First-principles data

With r2SCAN, we obtain for Y2ThNi2 (Immm) a shear modulus μ of 32 GPa and a Young's modulus of 84 GPa.

Calculations on C2NbW (#194) with r2SCAN yield a formation energy from the elements of -0.23 eV per atom.

With HSE06, we obtain for Ca11Ge17O48Pd2 (#1) a computed E_gap of 3.49 eV.

Calculations on NaNi2O6Sc(001) surface (#12) (spin polarization neglected) with r2SCAN+U+rVV10 (remark: may be polar) yield a γ_surf of 0.95 J/m^2.